Na on Al's site in wurtzite AlN in P63mc (charge +1, spin 3/2, about C3v symmetry, nucleus: N with 3 Al at 1.88 to 1.91 Å and 1 Na at 2.19 Å, with the most spin, mean of 3 alike) was studied in HSE06, where its principal ¹⁴N hyperfine value (smallest in size) equals -5.17 MHz, its principal ¹⁴N hyperfine value (middle in size) equals -5.19 MHz, its principal ¹⁴N hyperfine value (largest in size) equals 29.1 MHz and its core-polarization part of the isotropic ¹⁴N hyperfine coupling equals -11.4 MHz.
A C atom (bonded to 2 H, C and Zn; one of 2 alike) of intact adsorbed ZnEt2 on amorphous InGaZnO4 with a surface OH density of 6.9 nm⁻² (adsorbed at an areal density of 0.43/nm²) was studied in PBEsol ΔSCF on r²SCAN+rVV10 geometries (remark: not checked against measurements; one small patch, and a learned potential made the glass; the surface is metastable, as it has a lower form), where its core-level C 1s binding-energy shift (relative to C bonded to 2 H, C and Zn in gaseous ZnEt2) equals -1.32 eV.
the reaction MoF5(g) + 27/4 SiH2I2(g) → MoSi2(s) + 1/4 SiF4(g) + 4 SiFI3(g) + 1/2 SiHI3(g) + 13/2 H2(g) was studied in ωB97M-V with measured sublimation enthalpies and rev-vdW-DF2's formation energy of the solid (remark: this method missed its lab check), where its reaction enthalpy at 298 K equals -8.43 eV.
Within ωB97M-V/C-PCM//B3LYP-D4, aqueous-phase Ga–O bond scission in the Ga2O3 cluster model Ga(OH)2(H2O)-OGa(OH)2(H2O) by HO2⁻ without O–O cleavage in the anion (pathway with the entering group first bound to the metal, at 1 M etchant with 3 more explicit waters) (remark: this method missed its lab check; the metal has fewer neighbors than in many solids, so may react far more easily than its film; the metal may hold too few waters; ωB97M-V's barriers on metals are below measured ones; forms with a further bridge, which can be much lower, were left out) is found to have a Gibbs energy barrier at 25 °C (largest rise from the reactants or any minimum reached first) of 36.0 kJ/mol and a log10 of the Eyring rate per bond in s⁻¹ (25 °C, 1 mol/L of etchant) of 6.5.
Within r²SCAN+rVV10, the reaction O-H* + Zr(OtBu)4 → O-Zr(OtBu)3* + tBuOH (first ligand exchange) on hydroxylated monoclinic ZrO2(-111), with 4.5 bridging OH per nm² (1.33 nm² cell) (remark: includes a rearrangement of the surface) is found to have a zero-point correction to the adsorption energy before reaction of -0.03 eV.
the reaction Al(CH3CH(CH2)CH3)3* → Al(CH3CH(CH2)CH3)2* + CH3CH(CH2)CH3* on Al/Sc-terminated Al3Sc(111) precovered with 2.5 CH3CH(CH2)CH3 per nm² (A = 2.03 nm²) was studied in rev-vdW-DF2 (remark: this method missed its lab check on clean surfaces' barriers; any barrier to entering the layer is left out), where its energy of the transition state relative to the gas-phase reactant equals -0.88 eV.
A hydrogen interstitial defect next to a scandium-on-hafnium substitution in ordered Hf0.5Zr0.5O2 in Pc, no. 7 (net magnetization 0 μB (q = 0), 1 μB (q = -1)) was studied in HSE06 (remark: one charge is never the lowest (negative U); the host also self-traps holes; such energies were too low in their lab check), where its vertical emission energy if radiative (hole capture at charge -1) equals 4.29 eV.
Within TASK, the F-decorated V_O near the interface of SiO2 on Si0.75Ge0.25(001) strained to match Si (within non-crystalline SiO2, 5.6 Å from interface no. 1) (remark: one site in one model; the same calculation in HSE06 missed its lab check) is found to have a transition level above valence band of Si0.75Ge0.25 (+1/0) of 0.71 eV and a transition level above valence band of Si0.75Ge0.25 (0/-1) of 0.64 eV.